## Ni2AlSi3 (space group Pn-3m)
DFT (r2SCAN) results
incompressibility: 166 GPa

## Na2HgSiS4 (space group I-4)
DFT (r2SCAN) results
formation energy per atom: -0.93 eV atom⁻¹

## Rh3PdIn4 (space group Im-3m), (211) surface
r2SCAN+rVV10 results
work function φ: 4.62 eV

## CsHf9N12 (space group No. 157)
DFT (r2SCAN) results
magnetic moment: 0.00 μ_B/atom

## MgCdS2 (space group No. 122)
r2SCAN+rVV10 results
formation energy per atom: -1.21 eV atom⁻¹

## PbYBi10OSe8 (space group No. 8)
r2SCAN+rVV10 results
formation energy per atom: -0.60 eV atom⁻¹

## wulfenite (PbMoO4)
DFT (r2SCAN) results
formation energy per atom: -1.98 eV atom⁻¹
measured: formation enthalpy -1051.9 kJ/mol (wulfenite, 298.15 K)

## (010)-oriented Cd(OH)F surface (space group No. 19), against: Si
HSE06, as a correction to r2SCAN results
remark: edges about 1.0 eV higher on a face of like energy
ionization potential from the HSE06 hybrid functional: 8.16 eV
E_vac − EC (HSE06): 4.37 eV

## Ac2NF (space group R-3m)
DFT (r2SCAN) results
formation energy per atom: -2.03 eV atom⁻¹

## PbBiO2Cl (space group Cmcm)
DFT (r2SCAN) results
calculated density: 8.13 g/cm^3
energy relative to competing phases: -63 meV atom⁻¹
crystal binding energy relative to isolated atoms: 3.85 eV atom⁻¹
measured: density 8.24 g/cm³ (perite, X-ray cell)

## (100)-oriented Zr2VAl3 surface (space group No. 63)
DFT (r2SCAN) results
work function φ: 4.55 eV

## Rb2PtSe2 (space group No. 71)
r2SCAN+rVV10 results
calculated minimum direct energy gap: 1.88 eV